{"formula": "unsupported (111) nanosheet comprising 10 cationic layers of orthorhombic Pca21-Hf0.5Zr0.5O2", "case": "[001] polar axis, Hf and Zr on alternating atomic planes, pristine surfaces", "xc": "r²SCAN+rVV10", "remark": "not checked against measurements", "cation layer 7–8 spacing (numbering from the +P face) [Å]": 2.965, "cation layer 8–9 spacing (numbering from the +P face) [Å]": 2.961, "cation layer 9–10 spacing (numbering from the +P face) [Å]": 2.951}
{"formula": "gallium on the hafnium site near the interface of a-HfO2 on a-InGa3Zn2O8", "case": "distance to interface 1 = 0.5 Å, in a-HfO2, O coordination number 6", "xc": "HSE", "remark": "one site in one model; shallow levels aren't counted", "preferred charge state for a Fermi level at the valence band top of amorphous InGa3Zn2O8 [e]": 0.00, "charge state of lowest formation energy at the conduction band minimum of amorphous InGa3Zn2O8 [e]": -1}
{"formula": "Mg substituting for Mo at the coincidence interface of tetragonal MoSi2(110) with Ti-terminated TiN(111)", "case": "one solute atom per 0.71 nm², matched at 4:9 surface cells, rotated by 0.1°, TiN strained by 0.9% and 0.6%", "xc": "RPBE", "remark": "the same calculation in r2SCAN missed its lab check; an idealized interface, with no sites tried inside the TiN; the conductor would break within itself first", "Rice-Wang change in work of separation per solute atom, solute on the MoSi2 fracture surface (negative if embrittling) [eV]": -1.51}
{"formula": "adsorbed Sb monomer on Si(100)-(2×1) with one H at each end of every surface dimer", "xc": "r²SCAN+rVV10", "shortest interatomic distance to Si at the equilibrium adsorption site (lowest in energy) [Å]": 2.57, "zad − z_top(clean) at the lowest-energy site [Å]": 0.48, "Bader charge at the lowest-energy site [e]": -0.06, "magnitude of the adatom's Hirshfeld magnetic moment (spin only) at the lowest-energy site [μB]": 0.75}
{"formula": "C on Ga's site with added H near the interface of Al2O3 on GaN(0001)", "case": "3.3 Å inside GaN from interface 1, Al2O3/GaN on the (0001) Ga face", "xc": "r²SCAN", "remark": "one site in one model; not checked against measurements", "H binding energy at fixed charge state q = 0 (free-atom reference, positive = bound) [eV]": 3.52, "E_bind(H) (isolated-atom reference, exothermic positive, EF = E_CBM of GaN) [eV]": 3.41}
{"formula": "m-zirconium oxide", "case": "defect pair of chlorine at the oxygen position and aluminum at the zirconium position (Cl_O–Al_Zr), charge 0, on the O site with 3 Zr at 2.05 to 2.16 Å, atom: Cl with 1 Al at 2.30 Å, 2 Zr at 2.50 to 2.53 Å and 7 O at 2.71 to 2.96 Å, part of the defect", "xc": "r²SCAN ΔSCF", "remark": "such values missed their lab check, which had only other elements", "Cl 2p core-level binding energy shift relative to substitutional Cl on the O site in charge state +1 [eV]": -0.38, "Cl 2p BE shift due to initial-state effects, relative to the Cl-on-O defect at q = +1 [eV]": -0.47, "final-state component of the Cl 2p CLS (vs. Cl_O with q = +1) [eV]": 0.09}
{"formula": "corundum (aluminium oxide)", "case": "defect pair of yttrium at the aluminum position and chlorine at the oxygen position (Y_Al–Cl_O), charge +2, spin 1/2, about C1 symmetry, nucleus: O with 4 Al at 1.87 to 2.01 Å, 2.47 Å from the atom with the most spin", "xc": "HSE", "remark": "the sign means little, as η is near 1", "nuclear quadrupole coupling constant of ¹⁷O [MHz]": -1.16, "η": 0.96}
{"formula": "interstitial nitrogen near the interface of SiO2 on Si3N4", "case": "distance to interface 1 = 1.7 Å, in a-SiO2, CN(Si) = 3 at q = +1, CN(Si) = 2 at q = -3", "xc": "HSE", "remark": "one site in one model; includes a wider rearrangement of the stack; the defect moves or rebonds away from this site; not converged with the cell's size; its depth differs with its charge; this method missed its lab check", "U_eff (q = 0) [eV]": 1.13, "U_eff (q = -1) [eV]": 0.85, "U_eff (q = -2) [eV]": -0.09}
{"formula": "amorphous GaZnO_x (Ga/Zn = 2/1)", "case": "Zn atom (bonded to 4 O at 1.93 to 2.04 Å), non-defective cell, melt-quench realization 8", "xc": "HSE06 on r²SCAN geometries", "remark": "such values missed their lab check; a learned potential made the glass", "QCC C_Q for Zn-67 [MHz]": -20.5}
{"formula": "dimolybdenum carbide (Mo2C)", "sg": "Pbcn, #60", "case": "uniaxial tension along [010] in the ζ-Fe2N-type cell (a < c < b), remaining stress components fully relaxed", "xc": "r²SCAN", "remark": "past the first instability in r2SCAN", "effective elastic modulus of the slowest sound wave at tensile strain ε = 12.5% [GPa]": 66.6, "effective elastic modulus of the slowest sound wave at tensile strain ε = 15% [GPa]": 34.0}
{"formula": "amorphous InZnO_x (In/Zn = 1/2)", "case": "O atom (bonded to 2 In and 2 Zn; 2.77 Å from the defect) at an O vacancy (charge +2; the missing O was bonded to 2 In and 2 Zn; nearest metals Zn at 2.2 Å, In at 2.5 Å, Zn at 2.6 Å, In at 2.6 Å and Zn at 3.3 Å)", "xc": "HSE06 on r²SCAN geometries", "remark": "such values missed their lab check; a learned potential made the glass", "¹⁷O quadrupole coupling constant (C_Q) [MHz]": -2.11}
{"formula": "tantalum phosphide (TaP)", "sg": "I41md, #109", "case": "suspended (001)-oriented film, 0.57 nm in thickness,, thickness: 4 atomic layers, termination: asymmetric (Ta on top), top-side adsorbate: ordered O at 9 atoms/nm², temperature: 300 K, transport axis: in-plane <100> with the lower conductance", "xc": "r²SCAN", "remark": "not checked against measurements; for the clean film: magnetic here, unlike the bulk, perhaps spuriously; for the clean film: functionals differ widely on its moments", "G_bal/G_bal,clean along the same crystal direction": 1.05}